LAK on r2SCAN geometries gives a Ga atom (bonded to 4 O; 3.35 Å from the defect) at an O vacancy holding two H (charge +2; as one H on metal and a hydroxyl; the missing O was bonded to 2 In and 2 Zn; nearest metals Zn at 1.9 Å, Zn at 2.0 Å, In at 2.3 Å, In at 2.7 Å and Ga at 3.5 Å) in low-density a-InGaZnO₄ (ρ = 5.24 g/cm³) (remark: such values missed their lab check; a learned potential made the glass) a quadrupole coupling C_Q of ⁷¹Ga of 12.2 MHz.